Simulation summary

wurtzite AlN (P63mc), Ni on Al's site, charge -1, spin 1, about Cs symmetry, nucleus: Al with 4 N at 1.89 to 1.90 Å, 4.95 Å from the atom with the most spin / PBEsol on HSE06 geometries / quadrupole coupling constant CQ(²⁷Al): 0.67 MHz / spin density integrated over the atom's Voronoi cell: 0.002 electrons
θ-Al2O3 (C2/m), vacancy of O next to a vacancy of O, charge -1, spin 1/2, on the O site with 3 Al at a mean 1.83 Å and the O site with 3 Al at a mean 1.79 Å, about C1 symmetry, nucleus: Al with 6 O at 1.84 to 2.04 Å, 5.28 Å from the atom with the most spin / DFT-HSE06 / quadrupole coupling constant CQ(²⁷Al): 3.44 MHz / asymmetry parameter of the electric-field-gradient (EFG) tensor: 0.27 / spin density integrated over the atom's Voronoi cell: 0.006 electrons / s-projected spin magnetization within the atom's PAW sphere: 0.005 electrons / p-orbital spin population in the atom's PAW sphere: 0.002 electrons